First-principles data

Formula; Space group; Case; Functional; Vacuum work function [eV]
LiTiO2; I41/amd; (001) surface, 6.3 Å film; LDA; 2.8
Co2ZrSi2; I4/mmm; (100) surface, 3.7 Å film; LDA; 4.9
WP (tungsten phosphide); I4₁md, No. 109; (1 0 0) facet, 8.0 Å film; r²SCAN; 5.0
(112̄0)-oriented YSc surface; P6̄m2, No. 187; 5.2 Å film; PBEsol; 3.0